According to r2SCAN+rVV10, tetragonal ordered TiCo$_{2}$Ga$_{0.5}$Al$_{0.5}$ (space group #123) has an average DOS within approximately ±0.4 eV of the Fermi level of 0.374 states/eV per atom, an electron spin polarization in an energy window around E$_{F}$ of 74.34 % and a highest spin magnetic moment among all atomic sites of 0.800 μB.

At the r²SCAN level, a $\mathrm{Ga_{B}}$ center in triclinic Pd$_{13}$B$_{2}$ (space group #2) (site fraction 1/4) shows an average DOS within approximately ±0.4 eV of the Fermi level of 0.992 states/eV per atom.

According to SOGGA11, a $\mathrm{F_{i}}^{0}$ center in orthorhombic TaW$_{2}$SnS$_{8}$ (space group #44) (24-atom simulation cell) (remark: doubtful: the cells may differ in a second way, such as a distortion that only some of them made, so their differences needn't come from the stated change) has an average DOS within approximately ±0.4 eV of the Fermi level of 0.104 states/eV per atom.

According to MS0, a $\mathrm{Pb_{Hf}}$ center (14-fold site) in orthorhombic Hf$_{3}$AlN (space group #63) (site fraction 1/18) has an average DOS within approximately ±0.4 eV of the Fermi level of 0.523 states/eV per atom.

According to HSE, a $\mathrm{Y_{Fe}}^{0}$ center (site 1 of 2) in orthorhombic YFe$_{6}$Ga$_{6}$ (space group #71) (26-atom simulation cell) has an average DOS within approximately ±0.4 eV of the Fermi level of 0.373 states/eV per atom, an electron spin polarization in an energy window around E$_{F}$ of -23.31 %, a total magnetic moment per cell of 26.45 μB and a highest spin magnetic moment among all atomic sites of 2.969 μB.

At the LDA level, a neutral Ti-on-In antisite in Ti3In (space group Pm-3n) (32-atom cell) shows an average DOS within approximately ±0.4 eV of the Fermi level of 1.419 states/eV per atom.

According to r²SCAN, trigonal Fe$_{3}$Co$_{5}$Pd$_{2}$ (space group #156) has an average DOS within approximately ±0.4 eV of the Fermi level of 0.896 states/eV per atom, an electron spin polarization in an energy window around E$_{F}$ of -69.32 % and a highest spin magnetic moment among all atomic sites of 3.001 μB.

According to GGA-PBEsol, a $\mathrm{V_{Ti}}^{0}$ center (site 1 of 2) in hexagonal Ti$_{4}$InSnC$_{2}$ (space group #187) (32-atom simulation cell) has an average DOS within approximately ±0.4 eV of the Fermi level of 0.405 states/eV per atom.

According to r²SCAN, a $\mathrm{Au_{Ru}}$ center (site 4 of 6) in trigonal MoRu$_{6}$Co$_{3}$ (space group #156) (16.7% Au-doped) has an average DOS within approximately ±0.4 eV of the Fermi level of 0.904 states/eV per atom, an electron spin polarization in an energy window around E$_{F}$ of -17.84 %, a total magnetic moment per cell of 6.131 μB and a highest spin magnetic moment among all atomic sites of 1.973 μB.

At the rev-vdW-DF2 level, orthorhombic TaSe$_{2}$ (space group #63) shows an average DOS within approximately ±0.4 eV of the Fermi level of 0.665 states/eV per atom.

At the r²SCAN level, a $\mathrm{Al_{Eu}}^{0}$ center in trigonal EuAl$_{2}$Ge$_{2}$ (space group #164) (30-atom simulation cell) shows an average DOS within approximately ±0.4 eV of the Fermi level of 1.085 states/eV per atom, an electron spin polarization in an energy window around E$_{F}$ of 87.56 %, a total magnetic moment per cell of 34.57 μB and a highest spin magnetic moment among all atomic sites of 6.495 μB.

At the HSE level, monoclinic YCo$_{4}$Ni$_{8}$ (space group #12) shows an average DOS within approximately ±0.4 eV of the Fermi level of 0.262 states/eV per atom, an electron spin polarization in an energy window around E$_{F}$ of -12.25 % and a highest spin magnetic moment among all atomic sites of 2.145 μB.

According to HSEsol, a neutral Pd-on-Zn antisite in ZrPd6Zn (space group P4/mmm) (32-atom cell) has an average DOS within approximately ±0.4 eV of the Fermi level of 0.417 states/eV per atom.

At the AM05 level, tetragonal WMo$_{2}$Al (space group #131) shows an average DOS within approximately ±0.4 eV of the Fermi level of 0.425 states/eV per atom.

According to GGA-PBEsol, Ni substituting for Pt in RuPt (space group C2/m) (1 in 18) has an average DOS within approximately ±0.4 eV of the Fermi level of 1.032 states/eV per atom.

According to v2-sregTM, VSn2TaTe5Se3 (space group Pm) has an average DOS within approximately ±0.4 eV of the Fermi level of 0.480 states/eV per atom.